Ti4O5 (space group I4/m) was studied in DFT (PBEsol), where its magnetic moment equals 0.00 μB/atom. Pt₂SnO₆ (space group P3̄1m) was studied in r²SCAN+rVV10, where its magnetic moment equals 0.00 μB/atom. BaRu₂Ga₈ (space group Pbam) was studied in DFT (r2SCAN), where its magnetic moment equals 0.00 μB/atom. Nd₇B₈C₈TeSeS₃ (space group P1) was studied in r²SCAN+rVV10 (remark: 4f moments left out), where its magnetic moment equals 0.00 μB/atom. Within r²SCAN+rVV10, RbBaPdTaO₆ (space group F4̄3m) is found to have a magnetic moment of 0.00 μB/atom. otavite (CdCO3) (space group R-3c) was studied in DFT (r2SCAN), where its magnetic moment equals 0.00 μB/atom. Ga₃O₄F (space group P3̄) was studied in r²SCAN+rVV10, where its magnetic moment equals 0.00 μB/atom. HgCdSi₂As₄ (space group Pc) was studied in DFT (r2SCAN), where its magnetic moment equals 0.00 μB/atom. Within DFT (r2SCAN), K₃Ga₃As₄O₁₂ (space group I4̄3d) is found to have a magnetic moment of 0.00 μB/atom. Within r²SCAN+rVV10, (H₃O)HgF₃ (space group R3c) is found to have a magnetic moment of 0.00 μB/atom. Within DFT (r2SCAN), Al₃TaN₄ (space group P3m1) is found to have a magnetic moment of 0.00 μB/atom. Within r²SCAN+U, Ba2Ti13O22 (space group Cc) is found to have a magnetic moment of 0.00 μB/atom. Within r²SCAN+rVV10, CsBa20O20 (space group Fmmm) is found to have a magnetic moment of 0.00 μB/atom. TlZnScSe₃ (space group Cmcm) was studied in hybrid DFT (HSE06), where its magnetic moment equals 0.00 μB/atom. Within DFT (r2SCAN), NiZrTe₂ (space group Pmna) is found to have a magnetic moment of 0.00 μB/atom. Within DFT (r2SCAN), CuNiMn2S4 (space group I-42m) is found to have a magnetic moment of 0.88 μB/atom. LiIr4Bi12 (space group Im-3) was studied in r²SCAN+rVV10, where its magnetic moment equals 0.00 μB/atom. AcSCl (space group R-3m) was studied in r²SCAN+rVV10, where its magnetic moment equals 0.00 μB/atom. Y₅GaS₄ (space group Cmcm) was studied in r²SCAN+rVV10, where its magnetic moment equals 0.00 μB/atom. Within DFT (r2SCAN), Pd4Pt4Bi (space group I4/mmm) is found to have a magnetic moment of 0.00 μB/atom. Sr₇Mg₅Si₈O₂₈ (space group P1) was studied in MS2, where its magnetic moment equals 0.00 μB/atom. TlAgF₂ (space group Pnma) was studied in DFT (r2SCAN), where its magnetic moment equals 0.00 μB/atom. BaPd₅Si (space group P4/mmm) was studied in DFT (r2SCAN), where its magnetic moment equals 0.00 μB/atom. Within DFT (r2SCAN), Hf₃Cd₂N₂ (space group R3̄m) is found to have a magnetic moment of 0.00 μB/atom.